Simulation summary

Task: estimate the r²SCAN+rVV10 + transition-state theory with a kT/h prefactor result for non-defect Ga-O bond near the interface of a-InGa3Zn2O8 covered by a-HfO2 (1.6 Å into the amorphous InGa3Zn2O8 from interface 2, total charge 0, reaction: Ga-O + H2O → Ga-OH + H-O) (remark: one path at one site in one model; not checked against measurements).
Answer: log10 of the zero-point-corrected forward rate per second (at 125 °C) -16.2, log10 of the zero-point-corrected forward rate per second (at 400 °C) -4.1, log10 of the zero-point-corrected reverse rate per second (at 125 °C) -14.8 and log10 of the zero-point-corrected reverse rate per second (at 400 °C) -3.2

Task: estimate the HSE06 + transition-state theory with a kT/h prefactor result for a Si dangling bond (Si₂O back-bonds) near the interface of SiO2 with Si0.75Ge0.25(001) strained to the Si lattice (0.7 Å into the Si0.75Ge0.25 from interface 2, total charge +1, reaction: Si-H + H in a bond of the channel → bare Si + H2) (remark: one path at one site in one model; the H2 is bound to the site; this method missed its lab check).
Answer: log10 of the zero-point-corrected forward rate per second (at 125 °C) 0.8, log10 of the zero-point-corrected forward rate per second (at 400 °C) 6.0, log10 of the zero-point-corrected reverse rate per second (at 125 °C) 5.3 and log10 of the zero-point-corrected reverse rate per second (at 400 °C) 8.7

Task: estimate the r²SCAN+rVV10 + transition-state theory with a kT/h prefactor result for a Ge DB (Ge_2Si back-bonded) near SiO2/relaxed Si0.25Ge0.75(001) (0.5 Å into the Si0.25Ge0.75 from interface 2, total charge 0, reaction: Ge• + H2 → Ge-H + H) (remark: one path at one site in one model; the released atom ends up bonded, not free; more than one step, with one saddle converged; the same calculation in HSE06 missed its lab check).
Answer: log10 of the zero-point-corrected forward rate per second (at 125 °C) -4.0 and log10 of the zero-point-corrected forward rate per second (at 400 °C) 3.1

Task: estimate the r²SCAN+rVV10 + transition-state theory with a kT/h prefactor result for an ordinary In-O bond in the near-interface region of a-SiO2 on a-InGaZnO4, model 2 (0.4 Å into the amorphous SiO2 from interface 1, total charge 0, reaction: In-O + HF → In-F + H-O) (remark: one path at one site in one model; the bonds that change differ from those named; not checked against measurements).
Answer: log10 of the zero-point-corrected forward rate per second (at 125 °C) -2.6 and log10 of the zero-point-corrected forward rate per second (at 400 °C) 4.0